With r²SCAN molecular dynamics, we obtain for one impact of a neutral 25 eV Ne atom on Si(100)-(2×1) with Cl-saturated dimers (1 Cl on each dimer Si) (normal incidence aimed 1.91 Å from one Si and 0.14 Å from another, these lying 1.2 Å and 2.5 Å below the top respectively, slab at 0 K, host's highest atom as depth zero with negative values above it) (remark: one trajectory, not a mean) a kinetic energy of the slab (at 26.2 fs) of 0.03 eV, a kinetic energy of the slab (at 30.7 fs) of 0.16 eV, a kinetic energy of the slab (at 37.3 fs) of 5.18 eV, a kinetic energy of the slab (at 61.6 fs) of 15.96 eV, a kinetic energy of the slab (at 120.2 fs) of 4.56 eV and a kinetic energy of the slab (at 225.2 fs) of 5.69 eV.
Calculations on the band of the symmetric C-H stretch of CH3 bonded to N (4 modes per cell) at the reacting site after the step Ti(NMe2)4 → Ti(NMe2)3* + NMe2* on clean (0001) surface of ruthenium (simulation cell of 1.0 nm²) with r²SCAN+rVV10 (remark: the product may have lower forms) yield a mean length of the stretching bonds of 1.104 Å and a Cartesian force constant between the bond's two atoms (along the bond) of 26.9 eV/Å².
Calculations on an O atom (bonded to 2 In and 1 Zn; 2.08 Å from the defect) at an O vacancy with one H 3.7 Å away (charge -1; as H on metal; the missing O was bonded to 1 In and 2 Zn; the metals nearest to the vacant site are In at 1.7 Å, Zn at 1.8 Å, Zn at 1.9 Å, Zn at 2.5 Å and Zn at 3.2 Å) in a-InGaZnO4 (low density, 5.24 g/cc) with LAK on r²SCAN geometries (remark: such values missed their lab check; a learned potential made the glass; metals trap two of the electrons, and in HSE06 such forms are almost never as stable as charge +1) yield a quadrupole coupling C_Q of ¹⁷O of 2.77 MHz.
Calculations on the removal of one surface atom as AuCl(g) on initially clean Au(100) after adsorption of 11.9 Cl atoms per nm² (cell area 1.34 nm²) with r²SCAN+rVV10 (remark: not checked against measurements; a rebuilt layer, which a real surface needn't reach; an upper bound) yield a removal energy (at the easiest site found, with any ligands taken from the surface) of 2.70 eV.
Calculations on vacancy-assisted Sb migration in AuAl2 (space group Fm-3m) (on the Al sublattice, in a pair with one Al vacancy) with PBEsol on r²SCAN geometries (remark: not checked against measurements; activation energies built on it missed their lab check) yield a migration barrier (in all three dimensions) of 1.08 eV and a top of the highest hop in which the guest moves (above the lowest guest-vacancy pair) of 1.08 eV.
With r²SCAN+rVV10 + harmonic transition-state theory on rescaled r²SCAN geometries and vibrations, we obtain for P interstitial migration in ZrN (space group Fm-3m) (P replacing N at rest, the N atom kicked out, gas reference P2 at 1 bar, dilute, no compounds formed) (remark: not checked against measurements; the small cell strains the saddle, raising its energy) a log10 of the permeability in atoms/(m s) (100 °C) of -84.8, a log10 of the permeability in atoms/(m s) (400 °C) of -39.0 and a log10 of the permeability in atoms/(m s) (800 °C) of -17.7.
Calculations on Ba on Al's site in zinc-blende AlP (space group F-43m) with DD-RSH-CAM (remark: a charge may not be stable; a further charge may be stable; this method missed its lab check) yield a highest stable charge of 3 e.
With r²SCAN, we obtain for a freestanding 1.28-nm-thick (0001)-oriented thin film of WC (space group P-6m2) (9 atomic layers, W-terminated on both sides, ordered H adlayer of 6.8 atoms/nm² on the top surface, T = 300 K, transport along [1-100]) (remark: not checked against measurements) a ballistic conductance per width of 6.43 G₀/nm, a ballistic conductance per cross-sectional area of 0.390 ×10¹⁵ S/m², a ratio to the bulk's ballistic conductance per area of 1.48, a ratio to the bulk's conductivity (at the same constant relaxation time) of 1.24 and a ratio to the clean film's ballistic conductance (along the same crystal direction) of 0.990.
With LAK on r²SCAN geometries, we obtain for a Ga atom (bonded to 4 O at 1.85 to 1.86 Å) in amorphous GaZnO_x (Ga/Zn = 5/1) (pristine, quenched model 7) (remark: such values missed their lab check; a learned potential made the glass) a quadrupole coupling C_Q of ⁷¹Ga of -9.3 MHz.
Calculations on an O vacancy (charge 0; 1.8 Å into the amorphous SiO2 from the interface; nearest its centre are Si at 1.3 Å, Si at 1.6 Å and O at 2.2 Å) in a stack of monolayer MoS2 capped with amorphous SiO2 with PBEsol on HSE06+D3(BJ) geometries (remark: atoms' shifts narrowly missed their lab check; one small model of the interface) yield an initial-state O 1s binding-energy shift caused by the defect (one atom 2.7 Å from the defect's centre, the higher in value of 2 sorts there) of -0.03 eV, an initial-state Si 2p binding-energy shift caused by the defect (one atom 3.3 Å from the defect's centre) of -0.14 eV, an initial-state O 1s binding-energy shift caused by the defect (one atom 3.3 Å from the defect's centre) of -0.05 eV, an initial-state Si 2p binding-energy shift caused by the defect (one atom 3.5 Å from the defect's centre) of 0.02 eV, an initial-state Si 2p binding-energy shift caused by the defect (one atom 3.6 Å from the defect's centre) of -0.08 eV and an initial-state S 2p binding-energy shift caused by the defect (one atom 3.6 Å from the defect's centre) of 0.01 eV.
With HSE06 ΔSCF on r²SCAN geometries, we obtain for a Zn atom (neighbours O at 1.94, 1.95, 2.05 and 2.39 Å; H at 1.67 Å; nearest metal Zn at 2.93 Å; 1.67 Å from the defect) at interstitial H (charge -1; as H on metal; nearest metals Zn at 1.7 Å, Ga at 2.0 Å, In at 2.2 Å, In at 2.3 Å and Zn at 2.9 Å) in amorphous indium gallium zinc oxide with an atomic ratio of In:Ga:Zn = 2:3:1 (remark: not checked against measurements; a learned potential made the glass; usually not the lowest form at this charge; without the cell's charged background, about 0.2 eV higher per unit of positive charge) a core-level Zn 2p binding-energy shift (relative to its element's mean in the defect-free film) of -0.35 eV.
Calculations on the reaction Me* + H* → CH4 (ligand's removal by adsorbed hydrogen; following CH4 → Me* + H*) on bare Ta(110) (1.23 nm² cell) with RPBE//r²SCAN+rVV10 (remark: not checked against measurements) yield a reaction energy (to the separated products) of 0.73 eV, a reaction energy (to the adsorbed products, before desorption) of 0.81 eV and a desorption energy of the gaseous product of -0.08 eV.
With HSE, we obtain for N on the O site (N(O)) in m-ZrO2 (oxygen site having 3 zirconium neighbours, mean distance 2.09 Å, excess of spin-up over spin-down worth 1 μB at charge 0 and 0 μB at charge -1, charge -1 relaxed to a metastable form) (remark: one charge is never the lowest (negative U); the host also self-traps holes; such barriers missed their lab check, and real ones can be far lower) a classical capture barrier from the configuration-coordinate curves (hole capture at charge -1) of 0.20 eV and a Marcus capture barrier (hole capture at charge -1) of 0.17 eV.
With r²SCAN on HSE06 geometries, we obtain for the Sc-Mn pair (Sc(Ga)–Mn(Ga)) in wurtzite GaN (space group P63mc) (charge +2, spin 1, about Cs symmetry, nucleus: Sc with 4 N at 2.04 to 2.14 Å, part of the defect, 3.18 Å from the atom with the most spin) (remark: not checked against measurements) a quadrupole coupling eQVzz/h of ⁴⁵Sc of -10.4 MHz.
With GGA-PBEsol, we obtain for a single Ta adatom on V(110) (remark: the same calculation in r2SCAN+rVV10 missed its lab check on barriers) a hopping diffusion barrier in the easiest direction of 0.201 eV.
Calculations on an In atom (bonded to 6 O; 3.58 Å from the defect) at interstitial H (charge -1; as a hydroxyl; nearest metals Zn at 2.4 Å, In at 2.6 Å, Ga at 2.6 Å, In at 2.7 Å and In at 2.9 Å) in amorphous indium gallium zinc oxide with an atomic ratio of In:Ga:Zn = 3:1:1 with r²SCAN (remark: such values missed their lab check, which had only other elements; a learned potential made the glass; metals trap two of the electrons, and in HSE06 such forms are almost never as stable as charge +1; includes a lasting rearrangement of the glass) yield a quadrupole coupling C_Q of ¹¹⁵In of -199 MHz and a field-gradient asymmetry η of 0.17.
Calculations on a Ga atom (bonded to 4 O; 3.33 Å from the defect) at an O vacancy holding two H (charge +2; as one H on metal and a hydroxyl; the missing O was bonded to 1 In, 1 Ga and 2 Zn; nearest metals Zn at 1.9 Å, Zn at 2.0 Å, Ga at 2.2 Å, In at 2.4 Å and Ga at 3.5 Å) in amorphous indium gallium zinc oxide with an atomic ratio of In:Ga:Zn = 1:4:1 with LAK on r²SCAN geometries (remark: such values missed their lab check; a learned potential made the glass; the structure isn't a minimum in HSE06) yield a quadrupole coupling C_Q of ⁷¹Ga of -4.8 MHz.
With r²SCAN+rVV10//rev-vdW-DF2, we obtain for the reaction Sc(MeCp)3* → Sc(MeCp)2* + (MeCp)* on Al/Sc-terminated Al3Sc(111) precovered with 3.4 C2H5 per nm² (A = 2.03 nm²) (remark: the same calculation in rev-vdW-DF2 missed its lab check on clean surfaces' barriers; the surface itself rearranges; the layer rearranges into a higher form than its reference, and a lower one may exist; the barrier may be too high, as the path starts above the reactants' lowest state; only an estimate, as no saddle converged) an activation barrier from the adsorbed reactant of 1.33 eV.
With BEEF-vdW on rev-vdW-DF2 geometries, we obtain for an ordered monolayer of the phosphonic acid C10H6F17O3P (R-PO(OH)2 → RPO3H* + ½ H2, R = 1H,1H,2H,2H-perfluorodecyl) on clean θ-TaN(0001) slab terminated in Ta (molecules packed at 2.69 per nm², 1 to a cell) (remark: not checked against measurements) a work function of the uncoated surface of 5.25 eV.
With LC-ωPBE, we obtain for a Ge dangling bond backed by two Si and one Ge near the interface of SiO2 on relaxed Si0.5Ge0.5(001) (0.5 Å into the Si0.5Ge0.5 from interface 2, total charge 0, reaction: Ge• + HF → Ge-F + H) (remark: one path at one site in one model; the released atom ends up bonded, not free; not checked against measurements) an energy of the initial state relative to the neutral dangling bond alone and HF in the gas of 0.02 eV, an energy of the transition state relative to the neutral dangling bond alone and HF in the gas of 1.32 eV and an energy of the final state relative to the neutral dangling bond alone and HF in the gas of -0.01 eV.
With transition-state theory on r²SCAN+rVV10, we obtain for the reaction Si-O + H2 → Si-H + H-O of one molecule with one Si-O bond in amorphous Zn2SiO4 (at one 1.6 Å bond picked for a low transition state, with the attacked Si bonded to 4 O, and the leaving O to 1 Si and 1 Zn at an angle of 109° to the bond) (remark: not checked against measurements; a learned potential made the glass; reducing the cations instead may be far more favourable; the highest of 2 saddles; includes the molecule's move from another atom, where it may react more easily; rough, as the saddle's unstable mode wasn't resolved; a higher saddle may lie on the way; no tunnelling or back reaction) a log10 of the prefactor in s⁻¹ (including the zero-point term, 25 °C) of 12.6, a log10 of the prefactor in s⁻¹ (including the zero-point term, 400 °C) of 12.5 and a log10 of the prefactor in s⁻¹ (including the zero-point term, 900 °C) of 12.4.
Calculations on an O atom (bonded to 2 H, and to Co of the surface) of intact adsorbed H2O on clean (0001) surface of cobalt (adsorption density 1.19 nm⁻²) with r²SCAN+rVV10 yield a bond length O-H of 0.97 Å, a bond length O-Co (to the surface) of 2.17 Å and a height above the adsorbate-free surface's top heavy atom of 2.3 Å.
Calculations on the removal of one surface atom as GeH4(g) on H-passivated Ge(110) slab, one H per top Ge atom, with 1.5 H per square nanometre adsorbed on it (cell area 1.36 nm²) with r²SCAN+rVV10 (remark: not checked against measurements; a rebuilt layer, which a real surface needn't reach; an upper bound) yield a removal energy (at the easiest site found, with any ligands taken from the surface) of 2.24 eV.
With r²SCAN on r²SCAN+rVV10 geometries, we obtain for an N atom (bonded to O and Co) of intact adsorbed Co(CO)3(NO) on clean (111) surface of iridium (adsorption density 0.98 nm⁻²) (remark: at best metastable, as a reacted form is lower) a Bader charge of N (ground state) of 0.33 e, a Bader charge of N (with the core hole, counting its charge) of -0.28 e and an adsorbate's gain of Bader electrons with the core hole (which overstates the charge transfer) of 1.01.